HSE06 hybrid DFT gives N on O's site next to S on O's site in wurtzite ZnO (P63mc) (charge 0, spin 1/2, about Cs symmetry, nucleus: Zn with 2 O at 1.95 Å, 1 N at 1.98 Å and 1 S at 2.26 Å, 1.98 Å from the atom with the most spin) a zinc-67 nuclear quadrupole coupling constant (NQCC) of 17.6 MHz, a ηQ of 0.71, a ∫(ρ↑ − ρ↓) dV over the atom's Voronoi cell of 0.036 electrons, a Ns↑ − Ns↓ in the atom's PAW sphere of -0.004 electrons, a p-projected spin magnetization within the atom's PAW sphere of 0.017 electrons and a d-orbital spin population in the atom's PAW sphere of 0.029 electrons.

HSE06 on r2SCAN geometries gives an O atom (bonded to 3 Ga; 3.00 Å from the defect) at an O vacancy (charge 0; the missing O was bonded to 2 Ga and 1 Zn; nearest metals Ga at 1.5 Å, Ga at 1.6 Å, Zn at 2.3 Å, Zn at 3.3 Å and Ga at 3.6 Å) in amorphous GaZnO_x (Ga/Zn = 1/1) (remark: such values missed their lab check; a learned potential made the glass) a nuclear quadrupole coupling constant C_Q of ¹⁷O of 6.09 MHz.

LAK on r2SCAN geometries gives a Ga atom (bonded to 4 O; 3.79 Å from the defect) at an O vacancy (charge +2; the missing O was bonded to 3 Ga; nearest metals Ga at 1.8 Å, Ga at 1.9 Å, Ga at 3.3 Å, Ga at 3.5 Å and Ga at 3.6 Å) in amorphous In-Ga oxide (In:Ga = 1:5) (remark: such values missed their lab check; a learned potential made the glass; includes a lasting rearrangement of the glass) a gallium-71 quadrupolar coupling C_Q of 24.0 MHz.

r2SCAN+rVV10 gives Ca-Si codoped zincblende Al0.75Sc0.25N with 2.08% and 2.08% of the cations replaced, respectively (zero external stress, random alloy modelled by one Al34Sc12SiCaN48 SQS) a mean Bader net atomic charge on aluminum of 2.48 e, a mean Bader net atomic charge on scandium of 1.86 e, a mean Bader net atomic charge on calcium of 1.40 e, a mean Bader net atomic charge on silicon of 3.12 e and a mean Bader net atomic charge on nitrogen of -2.32 e.